Task: estimate the r²SCAN+D3(BJ) result for the V_Se^{0} defect (site 1 of 4) in monoclinic SnPt2S2Se4 in Cm (36-atom host supercell).
Answer: avg. 1NN radial relaxation around the defect (+ outward, − inward) 0.126 Å and greatest distance moved by any host atom 0.328 Å

Q: What does r2SCAN give for monoclinic InGaAl4SbAs5 in Cm?
A: The hole effective mass mh* harmonically averaged over directions is 0.203 m_e and the alloy formation enthalpy from the Cm parent compounds InGaAl4Sb6 and InGaAl4As6 is 31.18 meV/atom.

Task: estimate the MACE-MPA-0 (machine-learned potential) result for orthorhombic PtZn3 intermetallic in Pmmn.
Answer: bulk modulus B 124 GPa

Task: estimate the r2SCAN result for the Zr_Sc defect in rock salt scandium(III) nitride (1 in every 16 substituted).
Answer: DOS near EF (about ±0.4 eV) 0.074 states/eV per atom